Relaxed structures from a DFT study of these cases:
- atomic S on the Ni/Si-terminated NiSi(010) surface; axes b < a < c, 1.7 S atoms/nm²
- subsurface interstitial S under the Ni/Si-terminated NiSi(010) surface; axes b < a < c, 1.7 S atoms/nm²
- inward diffusion of S at the Ni/Si-terminated NiSi(010) surface; axes b < a < c, 1.7 S atoms/nm²
- outward diffusion of S at the Ni/Si-terminated NiSi(010) surface; axes b < a < c, 1.7 S atoms/nm²
- the transition state for diffusion of S into the Ni/Si-terminated NiSi(010) surface; axes b < a < c, 1.7 S atoms/nm²

They can include metastable forms, forms that only their symmetry keeps from distorting, and reference structures, such as a clean host or a free molecule. Many lattices were held, and may come from another functional. Learned potentials proposed many of the starting structures, and made any amorphous part.

A slab (28 Ni, 1 S and 28 Si atoms), relaxed in rev-vdW-DF2 with the first 16 atoms held:
57
Lattice="7.6088 0 0 -0.6272 7.5829 0 0 0 23.6" pbc="T T F"
Ni 6.301 1.15 5.5
Ni 0.941 2.583 5.5
Si 3.208 2.787 5.5
Si 6.317 3.427 5.5
Ni 2.183 4.942 5.5
Ni 4.431 6.374 5.5
Si 6.699 6.578 5.5
Si 2.199 7.218 5.5
Si 4.782 0.365 7.181
Si 0.283 1.005 7.181
Ni 2.55 1.209 7.181
Ni 4.799 2.641 7.181
Si 0.664 4.156 7.181
Si 3.774 4.796 7.181
Ni 6.041 5 7.181
Ni 0.681 6.433 7.181
Si 3.206 2.794 8.84
Si 6.316 3.408 8.835
Si 6.688 6.582 8.837
Si 2.209 7.203 8.835
Ni 6.29 1.138 8.877
Ni 0.934 2.573 8.863
Ni 2.175 4.931 8.876
Ni 4.423 6.363 8.865
Si 4.774 0.36 10.537
Si 0.292 0.988 10.521
Ni 2.561 1.213 10.497
Ni 4.801 2.647 10.547
Si 0.637 4.153 10.519
Si 3.782 4.782 10.525
Ni 6.04 4.994 10.511
Ni 0.678 6.437 10.52
Ni 6.309 1.146 12.192
Ni 0.931 2.568 12.174
Si 3.181 2.793 12.202
Si 6.323 3.436 12.223
Ni 2.17 4.94 12.15
Ni 4.42 6.356 12.216
Si 6.668 6.566 12.174
Si 2.215 7.232 12.182
Ni 0.686 6.432 13.75
Si 4.782 0.4 13.834
Si 0.313 0.979 13.877
Ni 2.563 1.194 13.904
Ni 4.767 2.667 13.861
Si 0.671 4.159 13.85
Si 3.735 4.796 13.89
Ni 6.049 4.989 13.931
Ni 6.273 1.109 15.374
Ni 0.907 2.559 15.403
Ni 4.381 6.383 15.39
Si 3.159 2.877 15.519
Si 6.377 3.361 15.517
Ni 2.107 4.93 15.484
Si 6.674 6.634 15.497
Si 2.271 7.222 15.542
S 0.78 6.275 16.914

A slab (28 Ni, 1 S and 28 Si atoms), relaxed in rev-vdW-DF2 with the first 16 atoms held:
57
Lattice="7.6088 0 0 -0.6272 7.5829 0 0 0 23.6" pbc="T T F"
Ni 6.301 1.15 5.5
Ni 0.941 2.583 5.5
Si 3.208 2.787 5.5
Si 6.317 3.427 5.5
Ni 2.183 4.942 5.5
Ni 4.431 6.374 5.5
Si 6.699 6.578 5.5
Si 2.199 7.218 5.5
Si 4.782 0.365 7.181
Si 0.283 1.005 7.181
Ni 2.55 1.209 7.181
Ni 4.799 2.641 7.181
Si 0.664 4.156 7.181
Si 3.774 4.796 7.181
Ni 6.041 5 7.181
Ni 0.681 6.433 7.181
Si 3.194 2.787 8.835
Si 6.322 3.414 8.837
Si 6.69 6.584 8.836
Si 2.207 7.206 8.835
Ni 6.293 1.141 8.881
Ni 0.93 2.569 8.863
Ni 2.174 4.929 8.879
Ni 4.425 6.365 8.864
Si 4.758 0.364 10.525
Si 0.297 0.992 10.53
Ni 2.556 1.208 10.519
Ni 4.796 2.645 10.521
Si 0.638 4.146 10.525
Si 3.789 4.779 10.519
Ni 6.053 5 10.515
Ni 0.685 6.439 10.513
Ni 2.151 4.942 12.134
Ni 6.302 1.142 12.166
Ni 0.934 2.576 12.226
Si 3.187 2.773 12.193
Si 6.332 3.418 12.199
Ni 4.436 6.377 12.177
Si 6.706 6.581 12.196
Si 2.211 7.221 12.223
Ni 4.808 2.641 13.79
Si 3.728 4.801 13.79
Ni 6.035 4.99 13.833
Si 4.882 0.341 13.936
Si 0.311 0.998 13.86
Ni 2.61 1.184 13.935
Si 0.61 4.162 13.9
Ni 0.675 6.442 13.882
Ni 2.141 4.913 15.391
Ni 6.387 1.158 15.487
Ni 0.967 2.541 15.451
Si 3.206 2.873 15.53
Ni 4.489 6.164 15.492
Si 6.689 6.683 15.509
Si 2.371 7.148 15.515
Si 5.4 3.85 15.776
S 6.928 2.8 16.913

A slab (28 Ni, 1 S and 28 Si atoms), relaxed in rev-vdW-DF2 with the first 16 atoms held:
57
Lattice="7.6088 0 0 -0.6272 7.5829 0 0 0 23.6" pbc="T T F"
Ni 6.301 1.15 5.5
Ni 0.941 2.583 5.5
Si 3.208 2.787 5.5
Si 6.317 3.427 5.5
Ni 2.183 4.942 5.5
Ni 4.431 6.374 5.5
Si 6.699 6.578 5.5
Si 2.199 7.218 5.5
Si 4.782 0.365 7.181
Si 0.283 1.005 7.181
Ni 2.55 1.209 7.181
Ni 4.799 2.641 7.181
Si 0.664 4.156 7.181
Si 3.774 4.796 7.181
Ni 6.041 5 7.181
Ni 0.681 6.433 7.181
Si 3.2 2.791 8.842
Si 6.322 3.407 8.836
Si 6.679 6.581 8.831
Si 2.202 7.214 8.843
Ni 6.293 1.137 8.87
Ni 0.933 2.574 8.872
Ni 2.173 4.93 8.881
Ni 4.415 6.363 8.865
Si 4.759 0.367 10.525
Si 0.275 0.998 10.545
Ni 2.552 1.226 10.533
Ni 4.797 2.649 10.535
Si 3.781 4.806 10.546
Ni 6.054 4.984 10.506
Ni 0.669 6.426 10.507
Si 0.661 4.135 10.56
Ni 6.29 1.107 12.198
Ni 0.954 2.568 12.249
Si 3.218 2.821 12.229
Si 6.346 3.38 12.187
Ni 2.184 4.948 12.217
Ni 4.42 6.389 12.195
Si 6.706 6.521 12.21
Si 2.134 7.218 12.177
Si 3.875 4.865 13.801
Ni 6.176 4.91 13.827
Si 0.28 0.901 13.854
Ni 2.554 1.207 13.867
Ni 0.707 6.388 13.862
S 4.669 0.435 13.96
Ni 4.746 2.691 13.994
Si 0.797 4.096 14.064
Ni 6.235 1.008 15.439
Ni 2.402 5.386 15.453
Ni 0.98 2.275 15.556
Si 3.06 3.158 15.609
Si 6.499 3.288 15.624
Si 6.542 6.451 15.636
Ni 4.799 4.781 15.907
Si 1.205 7.499 15.894
Si 3.983 6.962 16.147

A slab (28 Ni, 1 S and 28 Si atoms), relaxed in rev-vdW-DF2 with the first 16 atoms held:
57
Lattice="7.6088 0 0 -0.6272 7.5829 0 0 0 23.6" pbc="T T F"
Ni 6.301 1.15 5.5
Ni 0.941 2.583 5.5
Si 3.208 2.787 5.5
Si 6.317 3.427 5.5
Ni 2.183 4.942 5.5
Ni 4.431 6.374 5.5
Si 6.699 6.578 5.5
Si 2.199 7.218 5.5
Si 4.782 0.365 7.181
Si 0.283 1.005 7.181
Ni 2.55 1.209 7.181
Ni 4.799 2.641 7.181
Si 0.664 4.156 7.181
Si 3.774 4.796 7.181
Ni 6.041 5 7.181
Ni 0.681 6.433 7.181
Si 3.171 2.797 8.805
Si 6.323 3.426 8.848
Si 6.704 6.593 8.849
Si 2.196 7.191 8.83
Ni 6.295 1.134 8.899
Ni 0.925 2.575 8.87
Ni 2.173 4.934 8.882
Ni 4.424 6.352 8.864
Ni 4.755 2.643 10.391
Si 0.298 1.011 10.544
Ni 2.553 1.167 10.508
Si 0.677 4.165 10.532
Ni 6.042 5.047 10.516
Si 4.755 0.287 10.557
Si 3.766 4.861 10.597
Ni 0.685 6.452 10.592
Si 2.995 2.858 11.987
Ni 6.304 1.066 12.125
Ni 0.815 2.628 12.329
Si 6.645 6.578 12.284
Si 2.216 7.284 12.305
Si 6.556 3.909 12.357
Ni 2.196 4.956 12.351
Ni 4.377 6.364 12.425
S 4.949 2.563 12.908
Ni 2.508 1.313 13.897
Ni 0.654 6.494 13.862
Si 0.217 0.978 13.967
Si 4.72 0.429 14.187
Si 0.72 4.182 14.158
Si 3.603 4.955 14.303
Ni 6.026 5.107 14.305
Ni 4.507 2.787 14.998
Ni 0.938 2.428 15.645
Ni 6.348 1.053 15.668
Si 2.605 0.081 15.807
Si 6.497 3.355 15.838
Ni 1.785 5.408 15.812
Ni 4.21 6.533 15.799
Si 6.904 6.676 15.805
Si 2.84 3.461 16.247

A slab (28 Ni, 1 S and 28 Si atoms), relaxed in rev-vdW-DF2 with the first 16 atoms held:
57
Lattice="7.6088 0 0 -0.6272 7.5829 0 0 0 23.6" pbc="T T F"
Ni 6.301 1.15 5.5
Ni 0.941 2.583 5.5
Si 3.208 2.787 5.5
Si 6.317 3.427 5.5
Ni 2.183 4.942 5.5
Ni 4.431 6.374 5.5
Si 6.699 6.578 5.5
Si 2.199 7.218 5.5
Si 4.782 0.365 7.181
Si 0.283 1.005 7.181
Ni 2.55 1.209 7.181
Ni 4.799 2.641 7.181
Si 0.664 4.156 7.181
Si 3.774 4.796 7.181
Ni 6.041 5 7.181
Ni 0.681 6.433 7.181
Ni 0.93 2.528 8.767
Si 3.279 2.694 8.783
Ni 2.187 4.943 8.835
Ni 6.265 1.186 8.94
Si 6.286 3.449 8.885
Ni 4.368 6.433 8.908
Si 6.671 6.638 8.878
Si 2.125 7.244 8.931
Ni 5.858 5.064 10.49
Si 1.803 3.476 10.573
Si 4.742 0.428 10.65
Si 0.153 1.105 10.706
Ni 2.495 1.284 10.677
Ni 4.689 2.728 10.676
Si 3.655 5.024 10.689
Ni 0.562 6.633 10.734
S 0.149 4.57 11.363
Ni 6.19 1.322 12.417
Ni 4.336 6.498 12.403
Si 3.176 2.766 12.546
Si 5.952 3.578 12.476
Ni 2.106 5.062 12.534
Si 6.592 6.838 12.542
Si 2.101 7.377 12.503
Ni 0.841 2.669 12.59
Si 4.739 0.471 14.173
Si 0.161 1.16 14.226
Ni 2.476 1.308 14.242
Si 3.692 4.948 14.197
Ni 5.959 5.132 14.158
Ni 0.572 6.606 14.224
Ni 4.687 2.767 14.263
Si 0.577 4.321 14.306
Ni 6.169 1.257 15.786
Ni 0.813 2.688 15.797
Ni 2.103 5.06 15.795
Ni 4.334 6.475 15.764
Si 3.08 2.988 15.903
Si 6.269 3.554 15.876
Si 6.575 6.777 15.883
Si 2.213 7.327 15.877

A slab (28 Ni, 1 S and 28 Si atoms), relaxed in rev-vdW-DF2 with the first 16 atoms held:
57
Lattice="7.6088 0 0 -0.6272 7.5829 0 0 0 23.6" pbc="T T F"
Ni 6.301 1.15 5.5
Ni 0.941 2.583 5.5
Si 3.208 2.787 5.5
Si 6.317 3.427 5.5
Ni 2.183 4.942 5.5
Ni 4.431 6.374 5.5
Si 6.699 6.578 5.5
Si 2.199 7.218 5.5
Si 4.782 0.365 7.181
Si 0.283 1.005 7.181
Ni 2.55 1.209 7.181
Ni 4.799 2.641 7.181
Si 0.664 4.156 7.181
Si 3.774 4.796 7.181
Ni 6.041 5 7.181
Ni 0.681 6.433 7.181
Si 6.312 3.428 8.849
Si 2.2 7.213 8.835
Ni 6.291 1.148 8.851
Ni 0.925 2.575 8.872
Si 3.187 2.766 8.851
Ni 2.172 4.932 8.881
Ni 4.424 6.357 8.891
Si 6.696 6.582 8.85
Si 4.801 0.369 10.51
Si 0.258 1.003 10.532
Ni 2.555 1.199 10.547
Ni 4.79 2.631 10.524
Si 0.645 4.161 10.524
Si 3.786 4.746 10.528
Ni 0.673 6.458 10.54
Ni 6.045 5.012 10.555
Ni 6.246 1.142 12.204
Ni 0.943 2.57 12.177
Si 3.219 2.77 12.243
Si 6.323 3.396 12.182
Ni 2.19 4.923 12.192
Ni 4.393 6.4 12.226
Si 6.676 6.618 12.242
S 2.171 7.134 12.225
Si 0.284 1.047 13.837
Ni 6.033 4.994 13.774
Ni 2.607 1.158 13.902
Ni 4.838 2.641 13.949
Si 0.606 4.155 13.854
Si 3.796 4.734 13.86
Si 4.913 0.389 14.031
Ni 0.621 6.483 14.017
Ni 2.141 4.842 15.357
Ni 4.444 6.27 15.418
Ni 0.929 2.569 15.493
Si 3.184 2.846 15.531
Ni 6.473 1.099 15.583
Si 6.431 3.492 15.598
Si 2.369 7.065 15.604
Si 6.651 6.177 15.756
Si 1.065 0.499 16.424

A slab (28 Ni, 1 S and 28 Si atoms), relaxed in rev-vdW-DF2 with the first 16 atoms held:
57
Lattice="7.6088 0 0 -0.6272 7.5829 0 0 0 23.6" pbc="T T F"
Ni 6.301 1.15 5.5
Ni 0.941 2.583 5.5
Si 3.208 2.787 5.5
Si 6.317 3.427 5.5
Ni 2.183 4.942 5.5
Ni 4.431 6.374 5.5
Si 6.699 6.578 5.5
Si 2.199 7.218 5.5
Si 4.782 0.365 7.181
Si 0.283 1.005 7.181
Ni 2.55 1.209 7.181
Ni 4.799 2.641 7.181
Si 0.664 4.156 7.181
Si 3.774 4.796 7.181
Ni 6.041 5 7.181
Ni 0.681 6.433 7.181
Si 3.215 2.801 8.848
Si 6.675 6.558 8.843
Si 2.211 7.212 8.832
Ni 6.289 1.144 8.861
Ni 0.938 2.568 8.854
Si 6.311 3.422 8.856
Ni 2.178 4.926 8.895
Ni 4.418 6.36 8.857
Si 4.752 0.404 10.498
Si 0.269 0.967 10.506
Ni 2.552 1.232 10.496
Si 0.609 4.105 10.537
Ni 0.678 6.424 10.476
Ni 4.811 2.678 10.565
Si 3.797 4.804 10.553
Ni 6.048 4.965 10.592
Ni 2.124 4.946 12.063
Ni 4.42 6.481 12.142
Ni 6.266 1.158 12.199
Ni 0.913 2.487 12.161
Si 3.202 2.827 12.223
Si 6.722 6.491 12.159
Si 2.2 7.247 12.176
Si 6.392 3.464 12.42
Ni 0.735 6.442 13.731
Si 0.168 0.781 13.84
Si 4.613 0.475 13.921
Ni 2.445 1.268 13.855
Ni 4.675 2.723 14.116
Si 3.031 4.613 14.087
S 4.917 5.588 14.165
Si 0.908 3.25 14.302
Ni 6.801 4.621 14.53
Ni 6.208 0.694 15.53
Ni 1.524 5.07 15.65
Ni 3.774 6.569 15.667
Si -0.422 6.636 15.835
Ni 0.939 1.577 15.903
Si 2.917 2.904 15.871
Si 6.499 2.86 15.876
Si 1.861 7.49 15.916

A slab (28 Ni, 1 S and 28 Si atoms), relaxed in rev-vdW-DF2 with the first 16 atoms held:
57
Lattice="7.6088 0 0 -0.6272 7.5829 0 0 0 23.6" pbc="T T F"
Ni 6.301 1.15 5.5
Ni 0.941 2.583 5.5
Si 3.208 2.787 5.5
Si 6.317 3.427 5.5
Ni 2.183 4.942 5.5
Ni 4.431 6.374 5.5
Si 6.699 6.578 5.5
Si 2.199 7.218 5.5
Si 4.782 0.365 7.181
Si 0.283 1.005 7.181
Ni 2.55 1.209 7.181
Ni 4.799 2.641 7.181
Si 0.664 4.156 7.181
Si 3.774 4.796 7.181
Ni 6.041 5 7.181
Ni 0.681 6.433 7.181
Si 3.202 2.789 8.842
Si 6.323 3.42 8.841
Si 6.679 6.582 8.836
Si 2.204 7.198 8.831
Ni 6.293 1.142 8.872
Ni 0.929 2.571 8.882
Ni 2.172 4.924 8.865
Ni 4.419 6.366 8.871
Si 4.775 0.358 10.543
Ni 2.545 1.196 10.507
Ni 4.816 2.644 10.53
Si 0.673 4.163 10.547
Si 3.778 4.773 10.524
Ni 6.048 4.999 10.535
Ni 0.663 6.444 10.505
Si 0.262 1 10.56
Ni 6.283 1.161 12.247
Ni 0.945 2.584 12.219
Si 3.212 2.722 12.175
Si 6.349 3.437 12.227
Ni 2.199 4.931 12.194
Ni 4.39 6.361 12.194
Si 6.65 6.604 12.186
Si 2.142 7.221 12.209
Si 0.726 4.264 13.8
Ni 0.581 6.559 13.825
Si 4.681 0.352 13.854
Ni 2.505 1.233 13.861
Ni 4.794 2.644 13.867
S 3.85 4.691 13.96
Ni 6.092 4.952 13.984
Si 0.212 1.126 14.06
Ni 1.352 2.832 15.448
Ni 4.298 6.296 15.439
Ni 5.997 1.164 15.555
Si 6.693 3.317 15.6
Si 6.549 6.741 15.625
Si 2.094 7.053 15.626
Si 3.569 1.829 15.893
Ni 0.58 5.178 15.91
Si 2.816 4.52 16.144
